First-principles data

When YAl4 in Cmmm is calculated with r2SCAN, the volumetric mass density is 3.39 g/cm3, the E_coh is 3.97 eV atom⁻¹ and the DOS at the Fermi level is 0.358 per eV per atom.

When AsSeI in P63mc is calculated with vdW-DF3-opt2, the volumetric mass density is 5.43 g/cm3 and the ΔE vs. competing phases is 20 meV atom⁻¹.

As measured, Li2CO3 (C2/c) has a density of 2.111 g/cm³ (298 K). When Li2CO3 in P63/mcm is calculated with r2SCAN, the volumetric mass density is 2.54 g/cm3, the ΔE vs. competing phases is 47 meV atom⁻¹ and the E_coh is 5.19 eV atom⁻¹.

In experiments on Ca4Al6O13 (I-43m), the density is 2.5 g/cm³ (sodalite type, single crystal, directly measured density). We ran r2SCAN on sodalite-type tetracalcium trialuminate and found that its volumetric mass density is 2.59 g/cm3, its ΔE vs. competing phases is 38 meV atom⁻¹ and its E_coh is 6.19 eV atom⁻¹.

When CsInMo2O8 in P-3m1 is calculated with r2SCAN, the volumetric mass density is 3.88 g/cm3, the ΔE vs. competing phases is -22 meV atom⁻¹ and the E_coh is 5.24 eV atom⁻¹.

We ran PBE on CeRe2 in Fd-3m and found that its volumetric mass density is 14.81 g/cm3, its ΔE vs. competing phases is 44 meV atom⁻¹, its E_coh is 6.71 eV atom⁻¹ and its DOS at the Fermi level is 2.25 per eV per atom.

We ran r2SCAN on BaScCu8 in R3m and found that its volumetric mass density is 6.48 g/cm3, its E_coh is 3.74 eV atom⁻¹ and its DOS at the Fermi level is 0.544 per eV per atom.

When TmBO3 in C2/c is calculated with r2SCAN, the volumetric mass density is 7.26 g/cm3 and the ΔE vs. competing phases is -56 meV atom⁻¹.

When Pt2B in P63/mmc is calculated with r2SCAN+rVV10, the volumetric mass density is 17.55 g/cm3, the ΔE vs. competing phases is 83 meV atom⁻¹, the E_coh is 6.37 eV atom⁻¹ and the DOS at the Fermi level is 0.61 per eV per atom.

We ran r2SCAN on NaLuO2 in C2/m and found that its volumetric mass density is 7.48 g/cm3, its ΔE vs. competing phases is 5 meV atom⁻¹ and its E_coh is 5.83 eV atom⁻¹.

When LaCoGe in P4/nmm is calculated with r2SCAN, the volumetric mass density is 7.08 g/cm3, the ΔE vs. competing phases is 37 meV atom⁻¹, the E_coh is 4.78 eV atom⁻¹ and the DOS at the Fermi level is 0.43 per eV per atom.

When BaFeO4 in I41/amd is calculated with r2SCAN+U, the volumetric mass density is 4.08 g/cm3 and the ΔE vs. competing phases is 197 meV atom⁻¹.

When Ca3Ti2Ta2N8 in C2/m is calculated with r2SCAN, the volumetric mass density is 6.09 g/cm3, the ΔE vs. competing phases is 29 meV atom⁻¹ and the E_coh is 6.16 eV atom⁻¹.

When AcRu2B2 in Fddd is calculated with r2SCAN, the volumetric mass density is 9.52 g/cm3, the ΔE vs. competing phases is -54 meV atom⁻¹, the E_coh is 6.22 eV atom⁻¹ and the DOS at the Fermi level is 0.42 per eV per atom.

We ran r2SCAN+rVV10 on CePH in P63/mmc and found that its volumetric mass density is 5.94 g/cm3, its ΔE vs. competing phases is 24 meV atom⁻¹ and its E_coh is 4.54 eV atom⁻¹.

We ran r2SCAN on half-Heusler MgCuSn and found that its volumetric mass density is 5.82 g/cm3, its ΔE vs. competing phases is -33 meV atom⁻¹, its E_coh is 3.14 eV atom⁻¹ and its DOS at the Fermi level is 0.33 per eV per atom.

Measurements on (Na2O)0.30(B2O3)0.70 (alloy, amorphous) find a density of 2.34 g/cm³ (annealed glass, batch composition, Archimedes in kerosene). When Na3B7O12 in I-43d is calculated with r2SCAN, the volumetric mass density is 2.67 g/cm3, the ΔE vs. competing phases is 8 meV atom⁻¹ and the E_coh is 6.21 eV atom⁻¹.

We ran r2SCAN+rVV10 on Ga2SeS2 in Imm2 and found that its volumetric mass density is 4.19 g/cm3, its ΔE vs. competing phases is 12 meV atom⁻¹ and its E_coh is 3.75 eV atom⁻¹.

When CsPt4Zn2 in P4/mmm is calculated with PBE, the volumetric mass density is 11.61 g/cm3, the ΔE vs. competing phases is 121 meV atom⁻¹, the E_coh is 3.81 eV atom⁻¹ and the DOS at the Fermi level is 0.50 per eV per atom.

We ran r2SCAN on LiLaO2 in P21/c and found that its volumetric mass density is 5.64 g/cm3, its ΔE vs. competing phases is 10 meV atom⁻¹ and its E_coh is 5.83 eV atom⁻¹.

We ran r2SCAN on ScCoSn in Pnma and found that its volumetric mass density is 6.65 g/cm3, its ΔE vs. competing phases is 22 meV atom⁻¹ and its E_coh is 4.46 eV atom⁻¹.

When RbGaTe2 in I4/mcm is calculated with r2SCAN, the volumetric mass density is 4.89 g/cm3, the ΔE vs. competing phases is 18 meV atom⁻¹ and the E_coh is 2.88 eV atom⁻¹.

When CsInO2 in P63/mmc is calculated with r2SCAN, the volumetric mass density is 6.85 g/cm3, the ΔE vs. competing phases is 43 meV atom⁻¹ and the E_coh is 3.83 eV atom⁻¹.

When Rh3PbB2 in R-3m is calculated with r2SCAN+rVV10, the volumetric mass density is 10.91 g/cm3, the ΔE vs. competing phases is 66 meV atom⁻¹, the E_coh is 5.81 eV atom⁻¹ and the DOS at the Fermi level is 0.58 per eV per atom.